DFT results

formula, space group, system, theory, remark, critical engineering shear strain at the stress peak [%]
MgO (magnesia), "Fm3̄m, no. 225", "sheared along [100] on (001), cell otherwise free to relax", r2SCAN meta-GGA, not checked against measurements, 24.5
C (carbon), "Fd3̄m, no. 227", "sheared along [1̄1̄2] on (111), cell otherwise free to relax", r2SCAN meta-GGA, not checked against measurements; the crystal gives way abruptly, 27.6
TiN, Fm-3m, "in shear on (111) along [-1-12], other stresses relaxed", DFT (PBEsol), not checked against measurements; in r2SCAN an instability sets in before the peak, 24.5
AlN (aluminum nitride), "P6₃mc, no. 186", "wurtzite, (101̄0)[1̄21̄0] shear, all other stress components relaxed", r2SCAN meta-GGA, not checked against measurements, 22.8
CoSi2, Fm-3m, "fluorite-type structure, in shear on (001) along [100], other stresses relaxed", r2SCAN meta-GGA, not checked against measurements; in r2SCAN an instability sets in before the peak, 29.1
Ta (tantalum metal), "Im3̄m, no. 229", "sheared along [11̄0] on (110), cell otherwise free to relax", RPBE, not checked against measurements; the functionals may not fail in the same way, 10.5
Nb, Im-3m, "in shear on (110) along [1-11], other stresses relaxed", DFT (PBEsol), not checked against measurements, 21
SiC (silicon carbide), "P6₃mc, no. 186", "polytype 4H, shear plane (101̄0), shear direction [1̄21̄0], other σ_ij = 0", r2SCAN meta-GGA, not checked against measurements, 28
Rh, Fm-3m, "in shear on (111) along [-1-12], other stresses relaxed", r2SCAN meta-GGA, not checked against measurements, 21
Si3N4, P63/m, "β-Si3N4-type structure, in shear on (11-20) along [0001], other stresses relaxed", DFT (PBEsol), not checked against measurements, 26.2
Cu (copper), "Fm3̄m, no. 225", "sheared along [001] on (110), cell otherwise free to relax", DFT (PBEsol), not checked against measurements; in r2SCAN an instability sets in before the peak, 28
TiSi₂ (titanium disilicide), "Fddd, no. 70", "C54 crystal, b axis shortest and c longest, [011̄](011) shear loading, all stresses but the applied shear relaxed", RPBE, not checked against measurements; in r2SCAN an instability sets in before the peak, 24.5